HSE06 on r2SCAN+rVV10 geometries run on a free-standing (010) film of 6 cation layers cut from polar orthorhombic (Pca21) ZrO2, polar axis c, with 1 × (O replaced by 2 Cl) on each face per 27 Å² cell (remark: not checked against measurements; the bare film is only metastable) finished: substitution energy per O replaced with 2 Cl, relative to the clean slab, with HCl as reactant and H2O as by-product (negative if exothermic) = -1.379 eV, ionization energy shift with respect to the bare film (referenced to the bulk band edge, average of both faces) = 1.28 eV
r2SCAN on r2SCAN+rVV10 geometries run on isolated slab with 6 metal-atom layers built from bulk antipolar Pbca HfO2 in the (100) orientation, indices based on a 10.0 × 5.2 × 5.0 Å unit cell, Cl substituted for 1 O per 26 Å² on each face, 2 Cl per O removed (remark: not checked against measurements; the bare film is only metastable) finished: substitution energy per O replaced with 2 Cl, relative to the clean slab, with HCl as reactant and H2O as by-product (negative if exothermic) = -1.371 eV
PBEsol on r2SCAN+rVV10 geometries run on slab model of the orthorhombic Pca21 Hf0.5Zr0.5O2 (010) surface (free-standing, 6 cation layers), spontaneous polarization along c, Hf and Zr ordered in alternate planes, 1 × (3 O substituted by 2 N) on both faces per 27 Å² (remark: not checked against measurements; the bare film is only metastable) finished: reaction energy ΔE of the bare slab with NH3, giving off H2O, per 3 O removed and 2 N incorporated (ΔE < 0 favourable) = 4.527 eV
LDA on r2SCAN+rVV10 geometries run on a free-standing (0001) film of 6 cation layers cut from wurtzite (P63mc) ZnO, 2×2 cell, with 3 × (NH2⁻ added on the positive face and H⁺ added on the negative face) per 36 Å² cell (remark: not checked against measurements; the relaxation didn't fully converge; unsure, as the film's gap is nearly or fully closed in r2SCAN+rVV10; includes the effect of the field from its faces' net charge; the bare film is only metastable) finished: total-energy change per pair of compensating surface charges, relative to the bare film, with NH3 consumed (negative if favored) = -1.125 eV
PBEsol on r2SCAN+rVV10 geometries run on substrate-free film of 10 cation planes cut parallel to (110) from a halite-type GaN crystal (Fm-3m), double-sided adsorption, 3 H2O per side per (2×2) cell of 50 Å² (remark: the same calculation in r2SCAN+rVV10 missed its lab check; the film's outer layers changed phase; the bare film is only metastable) finished: energy of adsorption on the initially bare film, per H2O (negative when energetically favoured) = -3.441 eV
r2SCAN on r2SCAN+rVV10 geometries run on a free-standing (001) film of 6 cation layers cut from θ (C2/m) Al2O3, indexed on a 11.8 × 2.9 × 5.6 Å cell, 2×1 cell, with 2 NH3 taken up on each face per 34 Å² cell (remark: not checked against measurements) finished: energy of adsorption on the initially bare film, per NH3 (negative when energetically favoured) = -1.657 eV